NbZr₂Al₃N₆ (space group P3m1) by MACE-MPA-0 (machine-learned potential) → lowest optical phonon frequency at Γ (imaginary shown as negative) 73.11 1/cm
TaPt₂Si₃ (space group Pmc2₁) by PET-OMat-S (machine-learned potential) → lowest optical phonon frequency at Γ (imaginary shown as negative) 37.55 1/cm
MgCd₂ZnS₄ (space group Pm), +2.4% (001) biaxial strain by r2SCAN+D4 → lowest optical phonon frequency at Γ (imaginary shown as negative) 48.08 1/cm, average high-frequency dielectric constant 4.963, directionally averaged long-wavelength refractive index 2.228
scandium niobate (ScNbO₄) (space group Cmmm) by PBE → lowest optical phonon frequency at Γ (imaginary shown as negative) -149.6 1/cm
graphite (carbon) (space group P6₃/mmc), shear strain of +3.38% between the [1-100] and [11-20] directions by r2SCAN+rVV10 → lowest optical phonon frequency at Γ (imaginary shown as negative) 37.62 1/cm
wurtzite boron nitride, uniaxially strained by +1% along [0001] by PBEsol → lowest optical phonon frequency at Γ (imaginary shown as negative) 467.4 1/cm, average high-frequency dielectric constant 4.650 [expt.: unstrained BN (cubic, F-43m): electronic permittivity 4.5 (300 K)]
Ca₃GeSe₄ (space group Pmmm) by PBEsol → lowest optical phonon frequency at Γ (imaginary shown as negative) -86.69 1/cm
La₄Zr₃O₁₂ (space group R-3) by MACE-MPA-0 (machine-learned potential) → lowest optical phonon frequency at Γ (imaginary shown as negative) 58.28 1/cm